Calculated properties

Crystal & Symmetry & Method & Isotropic Eliashberg Tc [K] \\
\hline
SrCuGe3 & I4mm & isotropic Eliashberg theory in PBEsol & 0.2 \\